Calculated properties

- cubic Hf2 K1 La1 O6 (space group Fm-3m, No. 225), external pressure of 8 GPa: DFT (PBE) (remark: doubtful: it includes the strain energy of another functional's geometry) enthalpy relative to the Amm2 phase 89.40 meV atom⁻¹